Simulation summary

Dy5Mo(BO3)6 (P-1), (11-1) facet, on: cation by r2SCAN -> adsorption energy of O on a metal or metalloid ion -1.21 eV